Crystal  Case  Method  Remark  E_sol(Sc), bixbyite Sc2O3 consumed, monoclinic HfO2 released [eV per Sc]
a free-standing (-111) film of 6 cation layers cut from monoclinic (P21/c) Hf0.5Zr0.5O2  Hf and Zr in alternate planes, bare, doped with 2 Sc for Hf and 1 O vacancy per 44 Å² cell, dopants in the middle layers  one-shot HSE06 on r2SCAN+rVV10 orbitals and geometries  not checked against measurements  0.710